formula & system & theory & minimum bond distance r$_{min}$(Ru–Ru) [Å] & longest Ru-Ru bond distance [Å] & d(Ru–O_ads) [Å] \\
\hline
bare Ru(0001) & surface Ru atom (bonded to 9 Ru, and to O of the adsorbate; 0.1 Å above the adsorbate-free surface's top heavy atom; one of 3 alike) beside intact adsorbed Hf(OtBu)4, coverage 0.63 per nm² & r2SCAN+rVV10 & 2.62 & 2.76 & 2.20 \\